DFT results

compound & space group & system & method & remark & result \\
\hline
bare h-La₂O₃(0001) & - & O atom (bonded to H and C, and to La of the surface; donating an H bond to O) of intact adsorbed iPrOH, adsorbate coverage of 0.83 per nm² & PBEsol ΔSCF on r²SCAN+rVV10 geometries & its lab check passed, but had no case like this; the substrate's O line converged slowly; a little less sure, as it converged slowly & O 1s chemical shift referenced to the substrate's own O 1s line 3.29 eV \\
pristine Mo(110) & - & band of the symmetric Mo-F stretch of F bonded to three Mo (2 modes per cell) at the reacting site after the step WF5* → WF4* + F* (earlier: WF6 dissociates at its bond to F), cell area 1.1 nm² & r²SCAN+rVV10 & such values missed their lab check in r2SCAN+rVV10; other bonds also changed, which the equation doesn't show; the product may have lower forms & intensity-weighted harmonic frequency ΣI_iω_i/ΣI_i 412 1/cm \\
a-GaZnO (Ga:Zn = 1:1) & - & Zn atom (bonded to 4 O; 3.98 Å from the defect) at an O vacancy (charge +2; the missing O was bonded to 4 Zn; nearest metals Zn at 1.8 Å, Zn at 2.1 Å, Zn at 2.4 Å, Zn at 2.5 Å and Ga at 3.0 Å) & r²SCAN & not checked against measurements; a learned potential made the glass; without the cell's charged background, about 0.2 eV higher per unit of positive charge; with the core hole its sign may differ & initial-state zinc 1s core-electron binding energy minus its mean value in the film without defects -0.03 eV; ΔEB(Zn 1s, initial state) with respect to the same site in the defect-free cell 0.05 eV \\
additional tantalum atom in the amorphous SiO₂ matrix & - & average of the lowest-energy sites of the cells & r²SCAN+rVV10 on r²SCAN geometries & not checked against measurements; a learned potential made the glass & (3+/2+) defect level above the top of the valence band 1.19 eV; (2+/1+) defect level above the top of the valence band 2.10 eV; (1+/0) defect level above the top of the valence band 3.30 eV \\
rhombohedral Bi2Se3 & R-3m & H on Se's site, on the 6c site with 3 Bi neighbours at a mean 2.85 Å, with the pure elements as reservoirs & rev-vdW-DF2 with HSE06 band edges & not checked against measurements & formation energy (EF = Eg/2) 1.67 eV; thermodynamically stable charge state at EF = E_VBM + Eg/2 1 e \\
BBr(NH₂)₂ + NH₃ → B(NH₂)₃ + HBr (gas-phase protonolysis) & - & - & ωB97X-D3(BJ) & - & activation entropy at 298 K and 1 bar relative to the separated reactants on the singlet surface -144.0 J/(mol K); ZPE contribution to ΔH‡ relative to the separated reactants on the singlet surface 12.2 kJ/mol \\
Al₃Pt₂ & P3̄m1, No. 164 & substrate-free layer, 2.99 nm thick, parallel to the (101̄0) plane, thickness 25 atomic layers, two Al-terminated surfaces, T = 300 K, I ∥ [12̄10] & r²SCAN & not checked against measurements & conductance per unit width in the ballistic limit 16.2 G₀/nm; ballistic Landauer conductance per cross-sectional area G/A 0.420 ×10¹⁵ S/m²; per-area ballistic conductance ratio (G/A)/(G/A)_bulk 0.867; electrical conductivity normalized to the bulk value for the same constant relaxation time 0.786 \\
3C-SiC & F-43m & Rh on Si's site, net spin 1 μB at charge 0 and 2 μB at charge -1 & r²SCAN & one charge would lose its carrier to a band & generalized coordinate change ΔQ, charge states 0/-1 0.65 amu^½ Å; largest single-atom relaxation between charge states 0 and -1 0.05 angstrom \\
orthorhombic (Pca2_1) HfO₂(001) ferroelectric capacitor with Ti-terminated TiN(111) electrodes at zero bias & - & 8 cation planes thick, rock-salt TiN strained to fit the film, abrupt single-domain model, polarization counted from cubic fluorite, with 1 O removed for each outermost cation at its top interface, polarized toward the top interface, at the interface that the polarization points away from & r²SCAN+rVV10 & not checked against measurements & distance between the film's outermost cation plane and the first electrode plane 2.75 angstrom; Δz_buckling (first electrode layer) 0.17 angstrom; areal Bader charge density of the nearer half of the electrode 6.27 e/nm²; avg. Bader charge, outermost film O -1.40 e; height of the film's outermost O atom relative to its last cation plane 1.64 angstrom \\
a-GaZnO (Ga:Zn = 5:1) & - & O atom (neighbours Ga at 1.83 Å (which has 4 O), Ga at 1.91 Å (4 O), Zn at 2.00 Å (5 O); 2.59 Å from the defect) at an O vacancy (charge 0; the missing O was bonded to 3 Ga; nearest metals Ga at 1.5 Å, Ga at 1.8 Å, Ga at 2.4 Å, Zn at 3.2 Å and Ga at 3.5 Å) & HSE06 on r²SCAN geometries & such values missed their lab check; a learned potential made the glass & ¹⁷O QCC (C_Q) 6.13 MHz; η (EFG) 0.64 \\
(001)Ge/GeO₂ structure & - & Ge dangling bond (backed by three Ge) (charge -1; 1.3 Å into the Ge from the interface; nearest its centre are Ge at 0.0 Å, Ge at 2.5 Å and Ge at 2.5 Å) in a stack & PBEsol on HSE06 geometries & atoms' shifts narrowly missed their lab check; one small model of the interface & initial-state ΔBE(Ge 2p) due to the defect (avg. of 2 atoms, 3.7 Å from defect center) -0.27 eV; defect-induced initial-state O 1s CLS of a single atom at 3.8 Å from the centre of the defect -0.43 eV; mean defect-induced chemical shift of the germanium 2p binding energy (initial state, 2 atoms, lower-valued of 2 environments at 3.9 Å from the defect centre) -0.28 eV; defect-induced Ge 2p core-level binding energy shift (initial-state approximation, mean of 2 atoms at 3.9 Å from the defect centre, higher-valued of 2 groups there) -0.17 eV; defect-induced initial-state Ge 2p CLS of a single atom at 4.0 Å from the centre of the defect -0.19 eV; defect-induced initial-state O 1s CLS of a single atom at 4.1 Å from the centre of the defect -0.22 eV \\
c-indium oxide & - & W–Ga complex (W_In–Ga_In), net charge +3, at the In lattice position having 6 O atoms 2.13 to 2.23 Å away & r²SCAN & - & Bader partial charge q on one oxygen atom lying 2.9 Å from the defect center -1.20 e; Bader partial charge q on one indium atom lying 2.9 Å from the defect center 1.95 e; Bader partial charge q on one indium atom lying 3.1 Å from the defect center 1.94 e; Bader partial charge q on one oxygen atom lying 3.3 Å from the defect center -1.30 e; Bader partial charge q on one oxygen atom lying 3.5 Å from the defect center -1.19 e; Bader partial charge q on one oxygen atom lying 3.7 Å from the defect center -1.28 e \\
N in-diffusion at Co/Si-terminated CoSi(100) & - & 4 N adatoms per cell (5.1 per nm²), the least tightly bound one going from its lowest-energy absorbed state up to 2.15 Å deep to the lowest-energy one 2.15–4.3 Å deep, the rest staying on the surface & RPBE + harmonic transition-state theory on rescaled rev-vdW-DF2 geometries and vibrations & not checked against measurements; magnetic, but relaxed without spin; the saddle leads to a state with another adatom moved & log₁₀ k (T = 200 °C, k in s⁻¹) -13.7; log₁₀ k (T = 300 °C, k in s⁻¹) -9.0; log₁₀ k (T = 400 °C, k in s⁻¹) -5.7 \\
zinc-blende ZnTe & - & Al substitutional on Zn (Al_Zn), 1×10²⁰ cm⁻³ of defects in the +1 charge state, neglecting phonon-carrier scattering & HSE06 (partly with r²SCAN force constants) + T-matrix and Boltzmann transport & the same calculation in r2SCAN missed its lab check on dopants that give free carriers; the defect's scattering is probably a little low & lattice thermal conductivity κL at 300 K for a boundary mean free path of 20 nm 2.70 W/(m K); lattice thermal conductivity κL at 300 K for a boundary mean free path of 100 nm 5.69 W/(m K); lattice thermal conductivity κL at 300 K for a boundary mean free path of 1000 nm 11.3 W/(m K) \\
bare GaAs (110) substrate & - & surface As atom (bonded to 3 Ga, and to Al of the adsorbate; 0.2 Å below the adsorbate-free surface's top heavy atom) beside intact adsorbed AlMe2Cl, adsorbate coverage of 0.74 per nm² & r²SCAN ΔSCF on r²SCAN+rVV10 geometries & its lab check passed, but had no case like this & As 3d5/2 chemical shift referenced to the substrate's own As 3d5/2 line 0.18 eV; initial-state contribution to the As 3d5/2 core-level shift relative to the substrate peak 0.00 eV; final-state contribution to the As 3d5/2 core-level shift relative to the substrate peak 0.18 eV \\
amorphous HfO2 with 6.7 OH per nm² & - & reaction O-AlMeCl* + H2O → O-AlCl(OH)* + CH4 (co-reactant's ligand exchange; following O-H* + AlMe2Cl → O-AlMeCl* + CH4; the grafted Al is bonded to one O and one OH of the surface), 1.19 nm² cell & transition-state theory on rev-vdW-DF2//r²SCAN+rVV10 & r2SCAN+rVV10 missed its lab check on barriers; one patch of a glass that a learned potential made; the barrier may be largely the molecule's release from another site & log10(r/s⁻¹) per free site from the gas at 1 Torr and 100 °C -1.6; log10(r/s⁻¹) per free site from the gas at 1 Torr and 200 °C -1.0; log10(r/s⁻¹) per free site from the gas at 1 Torr and 300 °C -0.6; log10(r/s⁻¹) per free site from the gas at 1 Torr and 400 °C -0.3; decadic logarithm of the unimolecular rate constant (s⁻¹) for reaction of the adsorbed complex at 100 °C 0.4; decadic logarithm of the unimolecular rate constant (s⁻¹) for reaction of the adsorbed complex at 200 °C 2.8 \\